| Compound | Space group | Case | Functional | Result |
|---|---|---|---|---|
| W2La2C3 | C2/m, No. 12 | - | SCAN | D(E) averaged from about 0.2 eV below to about 0.2 eV above EF 0.350 states/eV per atom |
| B2 ScAg | Pm-3m, No. 221 | under biaxial strain of -0.5% in the (001) plane | PBEsol | D(E) averaged from about 0.2 eV below to about 0.2 eV above EF 0.859 states/eV per atom; ⟨vF⟩ 4.338 10⁵ m/s; strain energy 0.088 meV/atom; mean in-plane stress (negative in compression) -0.257 GPa |
| Zn3Se2Te | I-4m2, No. 119 | +2% uniaxial deformation along [100] | WC+SOC | CBM effective mass 0.07 m_0 |
| AgCdPS4 | I-4 | - | EV93 | mh* (harmonic average over directions) 0.860 m_0 |
| HfAl2ZnN4 | Pm, No. 6 | - | MACE-MPA-0+D3(BJ) (machine-learned potential) | atomic volume 11.9 Å³/atom |
| Lu4NO3 | Pm-3m, No. 221 | - | PBEsol | Poisson's ratio (Voigt–Reuss–Hill average) 0.245; longitudinal sound velocity vl (polycrystalline) 4.988 km s⁻¹; speed of sound (shear waves, polycrystal) 2.898 km s⁻¹; Debye temperature (elastic) 411.2 K |
| ZnAg2Pt6 | Fmmm, No. 69 | under biaxial strain of +1.2% in the (001) plane | HSE06 | computed band-gap energy 0.00 eV |
| C5N4 | R3c | +3% biaxial strain in the (11-20) plane | HSE12 | E_onset (α = 10 μm⁻¹) 8.407 eV; reflectivity at 589 nm 5.576 %; refractive index at a wavelength of 589 nm 1.618; Im(ñ) at 589 nm 0.000; refractive index at a wavelength of 193 nm 1.846; Im(ñ) at 193 nm 0.000 |
| Ni5CoFe2 | Pmmm, No. 47 | +2.4% uniaxial deformation along [001] | PET-OMat-S (machine-learned potential) | strain energy 2.735 meV/atom; stress along the uniaxial loading direction (positive for tension) 3.430 GPa |
| RhZrLiSi | F-43m, No. 216 | - | LDA | modulus of rigidity (Hill average) 80.56 GPa; Young's modulus (Voigt–Reuss–Hill average) 208.3 GPa; C11 233.1 GPa; C12 134.6 GPa; C44 112.0 GPa |
| Mo4SiC2P | P-6m2, No. 187 | - | PET-OMat-S (machine-learned potential) | C44 143.1 GPa; Poisson's ratio (Voigt–Reuss–Hill average) 0.292; longitudinal sound velocity vl (polycrystalline) 6.742 km s⁻¹; speed of sound (shear waves, polycrystal) 3.651 km s⁻¹; Debye temperature (elastic) 519.5 K |
| W3TaSe8 | P-6m2, No. 187 | +2% strain along [11-20], no Poisson relaxation | MVS | D(E) averaged from about 0.4 eV below to about 0.4 eV above EF 0.186 states/eV per atom |